{"formula": "vacant O site near the boundary between non-crystalline SiO2 and non-crystalline InGaZnO4", "case": "5.9 Å into the amorphous SiO2 from interface 2, total charge 0, reaction: Si-Si + H2 → Si-H + H-Si", "xc": "r2SCAN + harmonic transition-state theory", "remark": "one path at one site in one model; may include a change elsewhere in the stack; only H's modes are counted; no tunnelling; not checked against measurements", "ratio of forward rate constants for H and D, kf(H)/kf(D), at 125 °C": 1.6, "ratio of forward rate constants for H and D, kf(H)/kf(D), at 400 °C": 1.8, "ratio of reverse rate constants for H and D, kr(H)/kr(D), at 125 °C": 2.8, "ratio of reverse rate constants for H and D, kr(H)/kr(D), at 400 °C": 2.0}
{"formula": "vacant O site near the boundary between non-crystalline HfO2 and non-crystalline In3GaZn2O8", "case": "0.5 Å into the amorphous In3GaZn2O8 from interface 1, total charge 0, reaction: the O vacancy + H2 → 2 H on its cations", "xc": "r2SCAN + harmonic transition-state theory", "remark": "one path at one site in one model; only H's modes are counted; no tunnelling; not checked against measurements", "ratio of forward rate constants for H and D, kf(H)/kf(D), at 125 °C": 4.5, "ratio of forward rate constants for H and D, kf(H)/kf(D), at 400 °C": 2.7, "ratio of reverse rate constants for H and D, kr(H)/kr(D), at 125 °C": 2.3, "ratio of reverse rate constants for H and D, kr(H)/kr(D), at 400 °C": 1.8}